Computed values

Ni<sub>2</sub>CaGe<sub>2</sub>(1 0 5) in No. 139 (spin polarisation off) was studied in r2SCAN+rVV10, where its work function Φ equals 3.72 eV.
GaAu<sub>2</sub>Na(2 0 1) in No. 62 was studied in r²SCAN, where its work function Φ equals 3.55 eV.
InNiLi<sub>2</sub>(1 1 0) in No. 216 (spin polarisation off) was studied in r2SCAN+rVV10, where its work function Φ equals 3.93 eV.
Within r²SCAN, Zr<sub>3</sub>SiC(0 1 1) in No. 63 is found to have a work function Φ of 3.64 eV.